First-principles data

r²SCAN gives HfReSi (P-62m) an atomic volume of 16 Å³ per atom.